Q: What does DFT-r2SCAN give for YBa2HO3 (P4/nmm, #129)?
A: The electron DOS effective mass is 1.0 m0, the effective density of states for electrons at T = 300 K is 2.6e+19 per cm³, the energy difference between the first and second conduction bands is 0.61 eV, the m_h* is 2.9 m0, the hole density-of-states effective mass is 5.5 m0 and the effective density of states for holes at T = 300 K is 3.2e+20 per cm³.